Simulation summary

Ba3Au2Hg2As4 (space group P-3m1) by DFT (PBEsol) → heat of formation -0.7 eV per atom